{"compound": "Ac₂PbGe₂", "space_group": "Cmmm", "system": "without spin polarization", "method": "r2SCAN+rVV10", "volume [Å³ per atom]": 30}
{"compound": "1T-TiSe₂", "method": "r2SCAN+rVV10", "energy of formation [eV per atom]": -1.3}